Task: estimate the rVV10 result for monoclinic SnReS$_2$Se$_2$ [Cm, No. 8] (remark: doubtful).
Answer: max. atomic spin moment m$_s$ 0.568 Bohr magnetons